{"formula": "delafossite CuFeO₂", "xc": "r2SCAN+rVV10", "formation enthalpy [eV per atom]": -1.2, "measured": "formation enthalpy -512.9 kJ/mol, or -1.329 eV/atom (298 K)"}